Simulation summary

Q: What does rev-vdW-DF2 give for CCHCHC(O)CHC on the (110) surface of molybdenum?
A: The shortest bond from adsorbate C to surface Mo is 2.07 Å, the shortest bond from adsorbate O to surface Mo is 2.09 Å, the longest C-C bond length within the adsorbate is 1.47 Å and the C-O bond length within the adsorbate is 1.38 Å.